r²SCAN gives an O vacancy with added H near the interface of amorphous Al2O3 on amorphous SiO2 (2.1 Å into the amorphous Al2O3 from interface 1) (remark: one site in one model; a metastable level in HSE06; the passivant doesn't stay bonded at the defect; an unsure charge correction; its depth differs with its charge; the same calculation in HSE06 missed its lab check) a (+3/+2) charge transition level above the VBM of amorphous Al2O3 of 2.66 eV. HSE predicts that interstitial O near the interface of Al2O3 on cation-terminated In0.5Ga0.5As(001) (6.0 Å into the In0.5Ga0.5As from interface 2, the lower cation-terminated (001) face of In0.5Ga0.5As against Al2O3, bonded to 1 As + 1 Ga + 1 In at charge +2, bonded to 2 Ga + 2 In at charge -2) (remark: one site in one model; one charge is only metastable; its depth differs with its charge; this method missed its lab check) has a (0/-2) charge transition level above the VBM of amorphous Al2O3 of 2.98 eV and a thermodynamic transition level (0/-2), energy below the conduction band minimum of amorphous Al2O3 of 2.46 eV. HSE gives a near-interface P vacancy, Al2O3 on In-terminated (001) InP (IF 1, upper cation-terminated (001) InP face against Al2O3, depth 8.0 Å in InP, NN: 4 In) (remark: one site in one model; a metastable level; this method missed its lab check) a (0/-1) charge transition level above the VBM of amorphous Al2O3 of 2.78 eV and a thermodynamic transition level (0/-1), energy below the conduction band minimum of amorphous Al2O3 of 2.66 eV. HSE predicts that interstitial H near the Al2O3/In-terminated InAs(001) interface (7.1 Å into the InAs from interface 1, the upper cation-terminated (001) face of InAs against Al2O3, bonded to 1 As at charge +1, bonded to 1 In at charge -1) (remark: one site in one model; one charge is only metastable; its depth differs with its charge; this method missed its lab check) has a (0/-1) charge transition level above the VBM of amorphous Al2O3 of 2.85 eV and a thermodynamic transition level (0/-1), energy below the conduction band minimum of amorphous Al2O3 of 2.59 eV.